Formula & Symmetry & Case & Theory & Remark & Result & measured \\
\hline
ordered Hf$_{0.5}$Ti$_{0.5}$Se$_2$ & I4$_1$/amd & - & DFT (PBE) & - & hole eff. mass (directional harmonic avg.) 0.864 m0 & - \\
ordered TiTa$_{0.5}$Nb$_{0.5}$Ru$_2$ & P4/mmm & - & DFT (PBEsol) & - & calculated band gap 0.00 eV & - \\
NiAg$_2$ & I4/mmm & - & revPBE & - & mean atomic volume 15.8 Å3/atom & - \\
ordered Na$_{0.5}$Li$_{0.5}$S & P6$_3$/mmc & biaxial ε$_∥$ = -1.5%, (0001) plane & DFT (PBEsol) & - & conduction-band effective mass 0.36 m0 & - \\
In2AuCl3 & P-3m1 & - & DFT (PBE) & - & calculated minimum direct band gap 1.310 eV & - \\
Sr$_5$Al$_9$ & R-3m & biaxial ε$_∥$ = -2%, (0001) plane & DFT (PBE) & - & (0001) out-of-plane strain 0.983 % & - \\
FeCoB$_2$ & P2$_1$/m & biaxial ε$_∥$ = +1.6%, (001) plane & PET-OMat-S (machine-learned potential) & - & E$_{strain}$ 5.779 meV atom⁻¹; mean in-plane stress σ$_∥$ (positive = tensile) 7.333 GPa & - \\
In$_2$PBr & R3m & - & PBE+D3(BJ) & - & calculated minimum direct band gap 1.218 eV & - \\
GaSc$_2$Al$_3$N$_6$ & Amm2 & - & PET-OMAD-S+D3(BJ) (machine-learned potential) & without LO-TO splitting & maximum zone-center phonon frequency (no LO-TO splitting) 707 1/cm & - \\
ordered Ga$_{0.75}$Al$_{0.25}$P & Cm & biaxial ε$_∥$ = -1%, (010) plane & MS2 & - & hole eff. mass (directional harmonic avg.) 0.290 m0 & - \\
TiMoN2 & P-3m1 & - & PET-OMat-S (machine-learned potential) & without LO-TO splitting & maximum zone-center phonon frequency (no LO-TO splitting) 562 1/cm & - \\
Ga4Sb3As & P-43m & - & DFT (PBEsol) & - & calculated band gap 0.00 eV & GaAs0.25Sb0.75 (alloy, F-43m): band gap = 0.68 eV (polycrystal, 300 K, optical) \\
ordered CdSe$_{0.5}$Te$_{0.5}$ & P3m1 & -3% strain along [1-100], no Poisson relaxation & PET-OMAD-S (machine-learned potential) & - & E$_{strain}$ 5.601 meV atom⁻¹; uniaxial tensile stress (negative in compression) -1.948 GPa & - \\
Sr2ZrRuO6 & P4/mmm & - & DFT (PBE) & - & mean atomic volume 13.6 Å3/atom & - \\
gamma TiAl & - & - & DFT (PBE) & - & mean atomic volume 16.2 Å3/atom & - \\
ordered InP$_{0.25}$As$_{0.5}$Sb$_{0.25}$ & Cm & - & DFT (PBEsol) & doubtful & elastic Debye temperature θ$_D$ 233.5 K & - \\